Crystal & Case & Functional & Remark & Result \\
\hline
OH-terminated amorphous HfO$_{2}$ (6.7 OH nm⁻²) & reaction [C6H4FN]H* + Hf(NMe2)4 → [C6H4FN]Hf(NMe2)3* + HNMe2 (Hf(NMe2)4 = tetrakis(dimethylamido)hafnium) at a full inhibitor layer of FC6H4NH2 (bound by FC6H4NH2 + OH* → C6H5NF* + H2O; 3.3 per nm²), less one molecule per cell,, 1.19 nm² surface unit cell & optB88-vdW//r2SCAN+rVV10 & not checked against measurements; one patch of a glass that a learned potential made & saddle-point energy relative to the isolated reactants -0.41 eV; E$_{a}$ from the adsorbed state 1.01 eV \\
clean (0001) facet of Ru & reaction [C8H17S]* + Hf(NMe2)4 → NMe2* + [C8H17S]Hf(NMe2)3 (Hf(NMe2)4 = tetrakis(dimethylamido)hafnium) at a full inhibitor layer of 1-octanethiol (bound by OctSH → C8H17S* + ½ H2; 5.7 per nm²), 1.57 nm² surface unit cell & rev-vdW-DF2//r2SCAN+rVV10 & not checked against measurements; an inhibitor lifts off the surface, over an unknown barrier; from a constrained structure, not a true saddle & saddle-point energy relative to the isolated reactants 8.46 eV; E$_{a}$ from the adsorbed state 8.90 eV \\
OH-terminated amorphous SiO$_{2}$ (4.1 OH nm⁻²) & reaction Ru(tmm)(CO)3 → Ru(tmm)(CO)2* + CO (Ru(tmm)(CO)3 = tricarbonyl(trimethylenemethane)ruthenium) at a full inhibitor layer of octylphosphonic acid (bound by OctPO3H2 + OH* → PC8H18O3* + H2O; 4.1 per nm²), less one molecule per cell,, 1.45 nm² surface unit cell, gas-phase pressure of 10 Pa & transition-state theory on optB88-vdW//r2SCAN+rVV10 & not checked against measurements; a higher saddle may lie on the way; from a constrained structure, not a true saddle; one patch of a glass that a learned potential made; the reference layer relaxed to a lower form; the separated products may be too high; the slab has a lower form; with estimated vibrations & common logarithm of the net per-site reaction rate in s⁻¹ at 150 °C, competition from other reactions ignored -22.4; common logarithm of the net per-site reaction rate in s⁻¹ at 250 °C, competition from other reactions ignored -18.5; common logarithm of the net per-site reaction rate in s⁻¹ at 350 °C, competition from other reactions ignored -15.8 \\
pristine TiN(100) & reaction Mo(CO)6 → Mo(CO)5* + CO* at a full inhibitor layer of ethanol (bound by EtOH → C2H5O* + ½ H2; 6.7 per nm²), 1.78 nm² surface unit cell, gas-phase pressure of 10 Pa & transition-state theory on r2SCAN+rVV10 & not checked against measurements; from a constrained structure, not a true saddle; its electronic state is in doubt; the product can fall back, so it assumes a further step that takes 1 s; with estimated vibrations & common logarithm of the net per-site reaction rate in s⁻¹ at 150 °C, competition from other reactions ignored -20.9; common logarithm of the net per-site reaction rate in s⁻¹ at 250 °C, competition from other reactions ignored -19.8; common logarithm of the net per-site reaction rate in s⁻¹ at 350 °C, competition from other reactions ignored -19.2 \\
clean (110) facet of Cu & MoCl5 adsorbed on a full inhibitor layer of (dimethylamino)trimethylsilane (bound by SiMe3(NMe2) → SiC5H14N* + ½ H2; 1.9 per nm²), 1.08 nm² surface unit cell & transition-state theory on r2SCAN+rVV10 & not checked against measurements; the inhibitors move aside, over an unknown barrier; with estimated vibrations & Arrhenius E$_{a}$ for molecular desorption at 400 °C 3.81 eV; log10(ν$_{des}$ / s⁻¹) for desorption of the intact molecule at 400 °C 18.3; log10 of the molecular desorption rate constant in s⁻¹ at 250 °C -18.5; log10 of the molecular desorption rate constant in s⁻¹ at 400 °C -10.2; log10 of the molecular desorption rate constant in s⁻¹ at 550 °C -5.1 \\
bare W(110) & reaction C2H5S* + H2 → EtSH + H* at a full inhibitor layer of ethanethiol (bound by EtSH → C2H5S* + ½ H2; 6.1 per nm²), 1.48 nm² cell, gas at 10 Pa & transition-state theory on optB88-vdW//r2SCAN+rVV10 & r2SCAN+rVV10 missed its lab check on layers' densities and losses; a higher saddle may lie on the way; an unconfirmed saddle; the saddle covers only an earlier part of the step & log10 of the first-order rate constant for reaction of the adsorbed species, in s⁻¹, at 250 °C 1.1; log10 of the reaction probability per impingement at T = 250 °C -13.6 \\